Calculated properties

According to DFT-r2SCAN, lead on the iridium site (PbIr) in cubic Cs2KIrF6 (space group Fm-3m) (1 out of 4) has a ⟨d⟩ from the doped site to its 6 NNs of 2.395 Å and a ΔV/V (per-atom volumes) of 6.282 %.

According to DFT-PBEsol, trigonal Ti5Ru7 (space group P-3m1) has an electronic density of states near the Fermi level (within about 0.4 eV) of 1.110 states/eV per atom.